DFT results

HSE12s gives the (010) surface of RaS2 (C2/c) (4.8 Å film) an electron affinity χ of 2.76 eV.
LDA predicts that a (11-20)-oriented film of HgZn2S3 (≈8-Å-thick layer with the outermost S substituted by Te, indices in the ordered crystal's lattice basis) has an electron affinity χ of 3.95 eV.